Calculated properties

Se8IBr (P1) by r²SCAN+rVV10 -> ΔH_f 0.00 eV per atom
LuAlF6 (C222_1) by r²SCAN -> volume per atom 11.9 Å^3/atom